| crystal | space group | functional | distance to the next valence band [eV] |
|---|---|---|---|
| orthorhombic terbium metaborate | Pbcn, No. 60 | r²SCAN | 0.00 |
| Rb2Zn2OS2 | C2/m | r²SCAN | 0.11 |
| Cs2RbTaTe4 | I-42m | r2SCAN+rVV10 | 0.00 |
| Na3PaO4 | Fmmm | r²SCAN | 0.32 |
| monoclinic K<sub>3</sub>Dy<sub>2</sub>YO<sub>6</sub> | C2/m, No. 12 | r²SCAN | 0.00 |
| orthorhombic K<sub>3</sub>CuGe<sub>4</sub> | Pmmn, No. 59 | r²SCAN | 0.00 |
| monoclinic SrGaO<sub>2</sub>Cl | C2/m, No. 12 | r²SCAN | 0.00 |
| monoclinic CsRb<sub>2</sub>BAs<sub>2</sub> | C2/c, No. 15 | r2SCAN+rVV10 | 0.04 |
| monoclinic RaBe<sub>2</sub>H<sub>6</sub> | C2/c, No. 15 | r²SCAN | 0.18 |
| monoclinic CsIr(SO<sub>4</sub>)<sub>2</sub> | C2/m, No. 12 | r²SCAN | 0.29 |
| Cu2CdGeSe4 | Pmn21 | r²SCAN | 0.01 |
| triclinic C<sub>10</sub>H<sub>16</sub>O<sub>5</sub> | P1, No. 1 | r2SCAN+rVV10 | 0.12 |